At the r²SCAN+rVV10 level, a CuInP2S6-type monolayer of CuBiP2S6 in its polar form (the polar form is taken with its dipole pointing up, doped by two symmetric gates, carriers at 300 K, atoms held fixed, steps are vacuum above minus below, each extrapolated to the plane midway between the outermost atoms) (remark: not checked against measurements) shows an electrostatic potential jump at a sheet hole density of 10×10¹³ cm⁻² of 347.2 mV, an electrostatic potential jump at a sheet hole density of 3×10¹³ cm⁻² of 308.4 mV, an electrostatic potential jump at a sheet hole density of 1×10¹³ cm⁻² of 291.4 mV, a potential step ΔV at zero doping of 281.0 mV, a Δφ (1×10¹³ electrons/cm²) of 285.3 mV and a Δφ (3×10¹³ electrons/cm²) of 293.4 mV.

According to r²SCAN+rVV10, a CuInP2S6-type monolayer of CuGaP2S6 in its polar form (the polar form is taken with its dipole pointing up, doped by two symmetric gates, carriers at 300 K, atoms held fixed, steps are vacuum above minus below, each extrapolated to the plane midway between the outermost atoms) (remark: not checked against measurements) has an electrostatic potential jump at a sheet hole density of 10×10¹³ cm⁻² of 533.9 mV, an electrostatic potential jump at a sheet hole density of 3×10¹³ cm⁻² of 508.2 mV, an electrostatic potential jump at a sheet hole density of 1×10¹³ cm⁻² of 489.4 mV, a potential step ΔV at zero doping of 472.3 mV, a Δφ (1×10¹³ electrons/cm²) of 462.7 mV and a Δφ (3×10¹³ electrons/cm²) of 443.9 mV.